LDA predicts that the (001) surface of Co2Cu2Al (I4/mmm) (21.3 Å film) has a net magnetic moment μ of 0.24 μB per atom.
PBEsol predicts that the (001) surface of HfPtPd2 (Cmcm) (6.9 Å film) has a work function of 5.12 eV.
PBEsol gives a neutral Ce-site vacancy (VCe) (21-fold site) in B4CeNi (I4/mmm, #139) (24-atom supercell) a density of states within about 0.4 eV of the Fermi energy of 0.937 states/eV per atom.
HSE06 predicts that the (010) surface plane of Se6SnSr5 (C2/m, #12) (6.5 Å thick layer) has a theoretical band gap of 1.41 eV.
r²SCAN gives Hg substituting for Cd (HgCd) in ordered RbMg0.5Cd0.5F3 (Fm-3m, #225) (sublattice concentration 1/4) a theoretical max. energy gap near EF of 4.610 eV and a theoretical energy of the lowest unoccupied state relative to the highest occupied state of 4.610 eV.
PBEsol gives the (110) surface plane of Cr4VW3 (P4/mmm, #123) (10.5 Å thick layer) a density of states within about 0.2 eV of the Fermi energy of 0.874 states/eV per atom.
SG4 predicts that the (100) surface plane of Ag8Sb (I4/mmm, #139) (17.4 Å thick layer) (remark: doubtful: it includes the strain energy of another functional's geometry) has a specific surface energy of 1.07 J/m2.
optB88-vdW gives the (001) surface plane of BaRh4Sn6 (I-42m, #121) (14.4 Å thick layer) a density of states within about 0.2 eV of the Fermi energy of 0.470 states/eV per atom.
r²SCAN predicts that a neutral Au vacancy (12-fold site) in NiAu3 (P4/mmm) (32-atom cell) has an average outward displacement of the defect's nearest neighbors of -0.050 angstrom and a maximum host-atom displacement of 0.073 angstrom.
r²SCAN+rVV10 gives Ti substituting for Sc (TiSc) in CuO4Ra2Sc (P4/mmm, #123) (sublattice concentration 1/4) a theoretical max. energy gap near EF of 2.466 eV and a theoretical energy of the lowest unoccupied state relative to the highest occupied state of 0.000 eV.
HSE06 predicts that Bi substituting for Te (BiTe) (site 4 of 7) in Cd2Hg4Te7Zn (Cm, #8) (sublattice concentration 1/21) has a substitutional energy of 2.28 eV.
vdW-DF2 predicts that Cs2O4RbTc (I-42m, #121) (remark: doubtful) has a directional harmonic mean hole mass ⟨1/mh*⟩⁻¹ of 6.512 m₀.
PBEsol gives the (010) surface of In3Ga2PSb4 (Imm2) (8.8 Å film) an EA of 4.39 eV.
LDA predicts that a neutral Mn-on-Zn antisite defect (MnZn) in Au5MnZn2 (Pbam, #55) (32-atom supercell) has a density of states within about 0.4 eV of the Fermi energy of 0.436 states/eV per atom, a degree of spin polarisation around EF of -28.10 %, a total spin moment ms of the cell of 19.65 μB and a maximum local spin moment of 4.032 μB.
r²SCAN predicts that neutral O in an interstitial position (O_i) in Ag3PSe4 (P-43n, #218) (32-atom supercell) has a maximum host-atom displacement of 0.515 angstrom.
HSE06 predicts that the (010) surface plane of Bi3S3Se (P21/m, #11) (7.7 Å thick layer) has an EA of 3.91 eV.